Computed values

MoIr5(110) slab (space group C2/m), slab thickness = 10.4 Å
functional: rev-vdW-DF2
remark: doubtful: it includes the strain energy of another functional's geometry
surface energy: 3.6 J/m²

Ca2Zn7In (space group C222), lithium at the zinc position (site 3 of 5), 1/21 substitution
functional: DFT-HSE06
remark: doubtful: it includes the strain energy of another functional's geometry
substitution energy: -0.1 eV

Nb5Ir4Pd (space group P4/mmm), (110) surface, 6.0 Å film
functional: SevenNet-0 (machine-learned potential)
surface energy: 1.9 J/m²

Ca2Pd4Ga3Sb (space group P-4m2), neutral palladium vacancy (site 2 of 3), 30-atom cell, chemical potentials of the pure elements
functional: AM05
remark: doubtful: it includes the strain energy of another functional's geometry
defect formation energy: 1.2 eV

CrCo2GaC (space group P4/mmm), neutral Ga-on-Co antisite, 30-atom cell
functional: DFT-HSE06
remark: doubtful: the cells may be in different spin or electronic states, so their differences needn't come from the stated change
density of states within about 0.4 eV of the Fermi level: 0.270 states/eV per atom
spin polarisation near the Fermi level: -21.12 %
net spin moment of the cell: 25.98 μB

KGeNO(100) slab (space group Pca21), slab thickness = 14.4 Å
functional: DFT-HSE06
theoretical band gap: 3.7 eV

Sc6Au5Ag, (010) film, about 7 Å thick ({110} on the underlying cubic axes), with Cu for the outermost Au
functional: DFT-HSE06
theoretical band gap: 0.0 eV

half-Heusler HfPtPb(110) slab (space group F-43m), slab thickness = 6.8 Å
functional: DFT-PBEsol
surface energy: 1.7 J/m²

MoPt5, (010) film, about 12 Å thick, with Ir for the outermost Pt
functional: DFT-r2SCAN
theoretical band gap: 0.0 eV

Rh2WO6(001) slab (space group P42/mnm), slab thickness = 9.0 Å
functional: BLYP
density of states within about 0.2 eV of the Fermi level: 0.482 states/eV per atom

Ba3In2Ge2(100) slab (space group Immm), slab thickness = 6.7 Å
functional: DFT-PBEsol
theoretical band gap: 0.0 eV

MnFeAl2 (space group Fm-3m), neutral iron-on-aluminum antisite defect, 32-atom host supercell
functional: HISS
remark: doubtful
net spin moment of the cell: 52.24 μB

ordered Ge0.75Si0.25 (space group Pmma), aluminum at the germanium position (site 3 of 3), 1/24 substitution
functional: DFT-HSE06
substitution energy: 0.7 eV

HfZrSSe3 (space group Cm), sheet, 3 layers thick
functional: SCAN
theoretical band gap: 0.8 eV

Mg2AgGa8 (space group P4/mmm), neutral Ga-on-Mg antisite, 33-atom cell, from the pure elements
functional: DFT-r2SCAN
defect formation energy: 0.8 eV

Hf4BiAsP2(11-20) slab (space group P-6m2), slab thickness = 9.3 Å
functional: DFT-r2SCAN
surface energy: 1.6 J/m²

Mn2Pt5Zn (space group Pbam), (100) surface, 13.6 Å film
functional: SOGGA
density of states within about 0.2 eV of the Fermi level: 0.660 states/eV per atom
spin polarisation near the Fermi level: 21.90 %
largest spin moment on one atom: 4.049 μB

CaHgI2(11-20) slab (space group R-3m), slab thickness = 15.4 Å
functional: DFT-HSE06
ionization potential: 6.1 eV

Pt3Ni5 (space group P4/mmm)
functional: DFT-PBEsol
volume: 12 Å³ per atom

orthorhombic GdTiO3(001) slab, slab thickness = 5.3 Å
functional: DFT-r2SCAN
remark: doubtful: the cells may be in different spin or electronic states, so their differences needn't come from the stated change
net moment: 1.6 μB per atom

FrTl2Cl3 (space group I4/mmm), neutral Cl vacancy (next to 1 Fr and 5 Tl), 30-atom cell
functional: DFT-r2SCAN
mean outward shift of the defect site's first shell of neighbours: -0.114 Å
largest shift of a host atom: 0.795 Å

HfGeSe(100) slab (space group P4/nmm), slab thickness = 11.1 Å
functional: r2SCAN+D3(BJ)-ATM
remark: doubtful: it includes the strain energy of another functional's geometry
surface energy: 1.5 J/m²

Sc3In2AlN6 (space group Pm), neutral nitrogen vacancy (site 2 of 6), 48-atom host supercell
functional: DFT-r2SCAN
mean outward shift of the defect site's first shell of neighbours: 0.070 Å
largest shift of a host atom: 0.355 Å

InGaAl2P4(100) slab (space group I-42m), slab thickness = 8.4 Å
functional: HSE12
theoretical smallest direct gap: 1.998 eV

Cd7S6Se (space group P1)
functional: LAK
theoretical widest gap near the Fermi level: 1.726 eV
theoretical gap between filled and empty levels: 1.726 eV

Ti3Pt3Ge2Si(100) slab (space group Imm2), slab thickness = 6.2 Å
functional: DFT-HSE06
remark: doubtful: it includes the strain energy of another functional's geometry
surface energy: 2.3 J/m²

N2H3I3 (space group P21/m)
functional: HSE06+D3
theoretical widest gap near the Fermi level: 1.733 eV
theoretical gap between filled and empty levels: 1.733 eV

D03 Ta3W(110) slab (space group Fm-3m), slab thickness = 4.6 Å
functional: HSE12
work function: 4.7 eV

LiLa2FeO6 (space group R-3)
functional: PBEsol+SOC
remark: not the ground state
largest spin moment on one atom: 2.290 μB
largest orbital moment on one atom, in size: 0.001 μB

Ru3RhAl4(110) slab (space group P4/mmm), slab thickness = 4.2 Å
functional: DFT-r2SCAN
mean distance to the nearest neighbour: 2.529 Å
distance between the film's outermost nuclei: 2.155 Å
shortest distance between two atoms: 2.521 Å

iron monoaluminide (FeAl) (space group Imma), (001) surface plane, slab thickness = 8.2 Å
functional: DFT-PBEsol
net moment: 1.0 μB per atom

AgIn4(110) slab (space group I4/m), slab thickness = 9.8 Å
functional: DFT-PBEsol
mean distance to the nearest neighbour: 2.904 Å
distance between the film's outermost nuclei: 7.987 Å
shortest distance between two atoms: 2.839 Å